Simulation summary

BaTiO3 in Amm2 | r2SCAN | formation enthalpy -3.45 eV per atom [observed: BaTiO3 (P4mm): formation enthalpy -1659.8 kJ/mol (298 K)]